Calculated properties

PET-OMat-S (machine-learned potential) gives NiAlO3 (R-3) an elastic stiffness coefficient c11 of 288.1 GPa, an elastic stiffness coefficient c12 of 155.8 GPa, an elastic stiffness coefficient c13 of 105.4 GPa, an elastic stiffness coefficient c33 of 278.1 GPa and an elastic stiffness coefficient c44 of 25.16 GPa. MACE-MPA-0 (machine-learned potential) gives AgIrTi2 (P4/mmm) an elastic stiffness coefficient c11 of 267.3 GPa, an elastic stiffness coefficient c12 of 106.9 GPa, an elastic stiffness coefficient c13 of 135.0 GPa, an elastic stiffness coefficient c33 of 173.8 GPa and an elastic stiffness coefficient c44 of 51.05 GPa. DFT (PBEsol) gives AgCuInPd (P4mm) (remark: doubtful: the cell is unstable against strain in DFT) an elastic stiffness coefficient c11 of 109.8 GPa, an elastic stiffness coefficient c12 of 127.9 GPa, an elastic stiffness coefficient c13 of 119.2 GPa, an elastic stiffness coefficient c33 of 154.6 GPa and an elastic stiffness coefficient c44 of 42.03 GPa. r2SCAN meta-GGA predicts that Co4NiPd3Si4 (I-42m) (remark: doubtful) has an elastic stiffness coefficient c11 of 161.8 GPa, an elastic stiffness coefficient c12 of 33.44 GPa, an elastic stiffness coefficient c13 of 56.34 GPa, an elastic stiffness coefficient c33 of 264.7 GPa and an elastic stiffness coefficient c44 of 41.40 GPa. DFT (PBEsol) gives ordered Sn0.5Si0.5P (I-42d) (remark: doubtful: the cell is unstable against strain in DFT) an elastic stiffness coefficient c11 of 112.0 GPa, an elastic stiffness coefficient c12 of 71.97 GPa, an elastic stiffness coefficient c13 of 40.22 GPa, an elastic stiffness coefficient c33 of 49.51 GPa and an elastic stiffness coefficient c44 of 23.80 GPa. PET-MAD-S 1.6 (machine-learned potential) predicts that Ca2AsH (P-3m1) (remark: doubtful: the cell is unstable against strain in DFT) has an elastic stiffness coefficient c11 of 68.29 GPa, an elastic stiffness coefficient c12 of 10.62 GPa, an elastic stiffness coefficient c13 of -0.89 GPa, an elastic stiffness coefficient c33 of 68.29 GPa and an elastic stiffness coefficient c44 of -2.07 GPa. SevenNet-0+D3(BJ) (machine-learned potential) predicts that GaAsO3 (R3m) has an elastic stiffness coefficient c11 of 173.0 GPa, an elastic stiffness coefficient c12 of 106.8 GPa, an elastic stiffness coefficient c13 of 31.51 GPa, an elastic stiffness coefficient c33 of 115.8 GPa and an elastic stiffness coefficient c44 of 1.56 GPa. rVV10 gives InAl3N3Sb (P3m1) (remark: doubtful: the cell is unstable against strain in DFT) an elastic stiffness coefficient c11 of 228.6 GPa, an elastic stiffness coefficient c12 of 90.75 GPa, an elastic stiffness coefficient c13 of 15.43 GPa, an elastic stiffness coefficient c33 of 85.01 GPa and an elastic stiffness coefficient c44 of -53.42 GPa. SevenNet-0 (machine-learned potential) predicts that Al4Cu5Hf (P4/mmm) (remark: doubtful: it relaxed to a cell whose proportions differ from the given one's by over 8%) has an elastic stiffness coefficient c11 of 113.0 GPa, an elastic stiffness coefficient c12 of 125.0 GPa, an elastic stiffness coefficient c13 of 118.3 GPa, an elastic stiffness coefficient c33 of 193.9 GPa and an elastic stiffness coefficient c44 of 42.88 GPa. SevenNet-l3i5 (machine-learned potential) gives HfInS2 (R-3m) an elastic stiffness coefficient c11 of 77.55 GPa, an elastic stiffness coefficient c12 of 24.86 GPa, an elastic stiffness coefficient c13 of 18.88 GPa, an elastic stiffness coefficient c33 of 86.29 GPa and an elastic stiffness coefficient c44 of -3.47 GPa. HSE06 hybrid DFT predicts that HfMnPdRh (F-43m) (remark: doubtful: the cell is unstable against strain in DFT) has an elastic stiffness coefficient c11 of 129.5 GPa, an elastic stiffness coefficient c12 of 173.8 GPa and an elastic stiffness coefficient c44 of 68.72 GPa. PET-OMat-S (machine-learned potential) predicts that SiTi6Zn (P-6m2) has an elastic stiffness coefficient c11 of 105.6 GPa, an elastic stiffness coefficient c12 of 186.3 GPa, an elastic stiffness coefficient c13 of 94.01 GPa, an elastic stiffness coefficient c33 of 223.4 GPa and an elastic stiffness coefficient c44 of 64.11 GPa.